First-principles data

Cu2 S2 Tl1(101) surface (space group I4/mmm), 10.7 Å slab by GGA-PBEsol => near-Fermi-level density of states (DOS, window half-width ≈ 0.2 eV) 0.519 states/eV per atom
Ag1 Pt1(11-20) surface (space group P-6m2), 7.0 Å slab by GGA-PBE => γ_surf 1.3 J m-2